First-principles data

rVV10 run on Cu2CrS4 (space group P-42m), +1% biaxial strain in the (001) plane finished: calculated smallest direct gap = 0.434 eV
RS-DDH run on Al3PAs2 (space group P3m1, No. 156) finished: calculated smallest direct gap = 2.930 eV